Computed values

VMoCo₂Ni₂ [C2] was studied in DFT-PBE (remark: doubtful), where its ΔE_mix vs. C2/m VMoNi₄ and C2/m VMoCo₄ equals 7.878 meV per atom.